DFT-r2SCAN run on a-InGaZnO4, O atom (bonded to 2 In, 1 Ga and 1 Zn; 2.92 Å from the defect) at interstitial H (charge -1; as H on metal; nearest metals Zn at 1.6 Å, Zn at 1.7 Å, In at 3.2 Å, In at 3.2 Å and Ga at 3.3 Å) (remark: such values missed their lab check; a learned potential made the glass; usually not the lowest form at this charge) finished: ¹⁷O quadrupole coupling constant (C_Q) = -2.99 MHz, EFG tensor asymmetry = 0.16